DFT results

Task: estimate the RPBE on rescaled rev-vdW-DF2 geometries result for a layer of atomic N on the ferromagnetic Co(0001) surface (10.5 N atoms/nm²) (remark: the same calculation in rev-vdW-DF2 missed its lab check on pure metals).
Answer: average binding energy per N with μ_N = E(NH₃, g) − (3/2) E(H₂, g), negative if exothermic 1.13 eV

Task: estimate the RPBE on rescaled rev-vdW-DF2 geometries result for a layer of atomic N on the Si-terminated hexagonal MoSi2(10-11) surface (9.8 N atoms/nm²) (remark: the same calculation in rev-vdW-DF2 missed its lab check on pure metals; the layer reconstructs the surface, and other reconstructions may be lower).
Answer: average binding energy per N with μ_N = E(NH₃, g) − (3/2) E(H₂, g), negative if exothermic 0.47 eV